Formula; Space group; Case; Method; Remark; Result; measured
Sr3Ca4; I4/mmm; -; PET-MAD-S 1.6 (machine-learned potential); doubtful: it relaxed to a cell whose proportions differ from the given one's by over 8%; lowest optical phonon at the zone centre (negative if imaginary) 50.08 cm⁻¹; -
MgHg6Te7; Cm; -; HSE06; -; theoretical gap between filled and empty levels 0.181 eV; -
In3PSb2; P-3m1; neutral point defect Sb_P, 24 atoms/cell; r2SCAN; -; "mean outward shift of the defect site's first shell of neighbours 0.147 Å; largest shift of a host atom 0.147 Å"; -
BaMg2PtSi; I4mm; -; optB88-vdW; -; density of states within about 0.4 eV of the Fermi level 0.435 states/eV per atom; -
ordered Mg0.2Zn0.8O; R3m; -; r²SCAN+SOC; -; "theoretical widest gap near the Fermi level 1.424 eV; theoretical gap between filled and empty levels 1.424 eV"; Mg0.2Zn0.8O (alloy, wurtzite, P63mc): optical gap 3.75 eV (film, 300 K, nominal composition, Mg fraction 0.1725 by EDX, Tauc plot of absorption)
Mg8ScPt6; R-3; neutral point defect V_Mg (11-fold site), 30 atoms/cell; r2SCAN; -; "mean outward shift of the defect site's first shell of neighbours -0.046 Å; largest shift of a host atom 0.250 Å"; -
ZrIrP; P31m; point defect Fe_Ir, 1 in every 9 substituted; r2SCAN; -; "lattice constant a 6.405 Å; lattice constant c 3.898 Å; mean distance from the doped site to its 12 nearest neighbours 2.755 Å; change in volume per atom -0.645 %"; -
As2Te5; C2/m; neutral point defect Te_i, 35-atom simulation cell, Te-rich chemical potentials; LDA; doubtful: it includes the strain energy of another functional's geometry; formation energy 0.81 eV; -
Hf5TiN6; R32; neutral point defect V_Hf (site 2 of 2), 48 atoms/cell; r²SCAN+SOC; -; density of states within about 0.4 eV of the Fermi level 0.271 states/eV per atom; -
Y4Os2Ni2SiGe7; Cm; -; PBEsol; -; "density of states within about 0.4 eV of the Fermi level 0.499 states/eV per atom; energy of mixing from Y2OsNiGe4 and Y2OsNiSi4 in the Amm2 structure -10.43 meV/atom"; -
MgPt5Al2(100); I4/mmm; t_film = 8.0 Å; HSE06; -; work function 4.67 eV; -
Fe4Co3; -; slab cut parallel to the (001) plane, roughly 10 Å in thickness, corresponding to a {100} face of the cubic parent; PBEsol+SOC; -; work function 4.08 eV; -
NiCuAl3(11-20); R3m; t_film = 8.3 Å; HISS; -; theoretical band gap 0.00 eV; -
IrCo2(001); C2/m; t_film = 5.8 Å; SevenNet-l3i5 (machine-learned potential); -; surface energy 2.60 J/m²; -
Pb4SnS5; I4/m; (110) surface, 19.7 Å film; LDA; doubtful: it includes the strain energy of another functional's geometry; surface energy 0.46 J/m²; -
Cu3SbS4; Pmn21; As substituting for S (site 2 of 3), 1 in 16; HSE06; -; density of states within about 0.4 eV of the Fermi level 0.149 states/eV per atom; -
Sr4SbP2; I-42d; point defect In_Sb, 1 in every 4 substituted; PBEsol; -; substitution energy 0.95 eV; -
Bi8Se5STe6; Pm; -; rev-vdW-DF2; -; "density 7.546 g/cm³; mean distance to the nearest neighbour 3.022 Å; lattice constant a 7.411 Å; lattice constant b 4.278 Å; lattice constant c 20.03 Å; β of the conventional cell 97.11 °"; -
HfZr5C4; C2/m; (100) surface, 20.8 Å film; MACE-MPA-0 (machine-learned potential); -; surface energy 1.58 J/m²; -
La3Ir4P4; Immm; neutral point defect La_i, 33 atoms per supercell, pure elements as reference; PBEsol; -; formation energy 4.37 eV; -
Ta8Pt(100); I4/mmm; t_film = 19.2 Å; HSE06; -; density of states within about 0.2 eV of the Fermi level 0.657 states/eV per atom; -
YAu2In(10-10); P63/mmc; t_film = 12.2 Å; MACE-MPA-0 (machine-learned potential); -; surface energy 1.09 J/m²; -
Zr10Mo10B2C13; P1; well-separated dopants; HSE06; doubtful: it includes the strain energy of another functional's geometry; interaction energy of the pair (negative for attraction) 0.275 eV; -
BaPtIn3; P4/nmm; (100) surface, 9.6 Å film; r2SCAN; -; density of states within about 0.2 eV of the Fermi level 0.557 states/eV per atom; -